First-principles data

alpha-quartz silicon(IV) oxide (space group P3_221), Hf dopant on a Si site paired with interstitial F, net magnetization 1 μB (q = 0), 0 μB (q = -1), metastable geometry for q = -1 by DFT-r2SCAN -> mass-weighted atomic displacement between the relaxed 0 and -1 charge states 3.76 amu^½ Å, max. atomic displacement, 0/-1 0.29 Å